According to MACE-MPA-0 (machine-learned potential), Zn4Cd2Sc8MgCa (space group P2/m) has a bulk modulus B of 54 GPa.
At the LDA level, Hf2ZrCo3 (space group P4/mmm) (remark: doubtful) shows a bulk modulus B of 186 GPa.
According to PET-MAD-S 1.6 (machine-learned potential), GaCdAg6 (space group P4/mmm) has a bulk modulus B of 79 GPa.
According to PET-OMat-S (machine-learned potential), OsFeP2 (space group P21/m) has a bulk modulus B of 211 GPa.
At the PBEsol level, YKS2 (space group P6_3/mmc) shows a bulk modulus B of 46 GPa.
At the PET-OMAD-S (machine-learned potential) level, V2HfN (space group P4/nmm) shows a bulk modulus B of 208 GPa.
At the WC level, La6C2BiSb (space group Fm-3m) shows a bulk modulus B of 69 GPa.
According to BEEF-vdW, TaLaN2O (space group P4mm) has a bulk modulus B of 144 GPa.
At the PBEsol level, NbCo2Ge2 (space group I4/mmm) shows a bulk modulus B of 198 GPa.
At the PET-OMat-S (machine-learned potential) level, Ni2RuAlC (space group P4/mmm) shows a bulk modulus B of 215 GPa.
According to PET-OMat-S (machine-learned potential), Sc2YGe4 (space group Immm) has a bulk modulus B of 75 GPa.
According to SevenNet-l3i5 (machine-learned potential), Zn4SSeTe2 (space group P-4m2) has a bulk modulus B of 53 GPa.
According to PET-OMat-S (machine-learned potential), MnTbSb2 (space group P4/nmm) has a bulk modulus B of 50 GPa.
According to rVV10, C24H15F6O8SbS8 (space group P-1) has a bulk modulus B of 19 GPa.
According to PET-OMAD-S (machine-learned potential), BaZn2P2 (space group P-3m1) has a bulk modulus B of 62 GPa.
At the PBEsol level, LaCu2Ga2 (space group P4/nmm) (on the lattice of LaIr2Ga2) shows a bulk modulus B of 80 GPa.
At the CHGNet 0.3.0 (machine-learned potential) level, NiLaO6Cl (space group P312) (remark: not the ground state) shows a bulk modulus B of 138 GPa.
At the EAM (force field) level, Ni7PtCoPd3 (space group Pmm2) shows a bulk modulus B of 168 GPa.
At the r2SCAN level, PbCo2Fe (space group Fm-3m) shows a bulk modulus B of 160 GPa.
According to BEEF-vdW, CdPd3 (space group Pm-3m) has a bulk modulus B of 120 GPa.
At the rVV10 level, MoZrTi2Se8 (space group C2/m) shows a bulk modulus B of 35 GPa.
At the PBEsol level, Sc4Ag2LiAl (space group R-3m) shows a bulk modulus B of 73 GPa.
According to Stillinger-Weber (force field), Cd4SeSTe2 (space group Aem2) has a bulk modulus B of 49 GPa.
According to PET-OMat-S (machine-learned potential), Pd3Zn (space group P6_3/mmc) (at the lattice parameters of MnPd3) has a bulk modulus B of 147 GPa.
At the HSE06 level, Cu6Sn (space group R-3m) shows a bulk modulus B of 115 GPa.
At the PET-MAD-S 1.6 (machine-learned potential) level, CdHg2La (space group Fm-3m) shows a bulk modulus B of 64 GPa.
According to PBEsol, ZnCdSe2 (space group P4/mmm) has a bulk modulus B of 76 GPa.
According to EAM (force field), Pd3Au8 (space group C2/m) has a bulk modulus B of 173 GPa.
At the HSE06 level, BiCdPb3 (space group P2_1/m) shows a bulk modulus B of 30 GPa.
According to EAM (force field), NiFe7 (space group Cmmm) has a bulk modulus B of 183 GPa.
According to PBEsol, GaFe3Mn2S8 (space group R-3m) has a bulk modulus B of 85 GPa.
At the PET-OMAD-S (machine-learned potential) level, GaAgLa2 (space group Fm-3m) shows a bulk modulus B of 54 GPa.